{"compound": "tetragonal SrRu2BGe2", "space_group": "P4/mmm, #123", "system": "K substituting for Sr, 1 in 4", "method": "r2SCAN", "ΔE_sub [eV]": 1.52}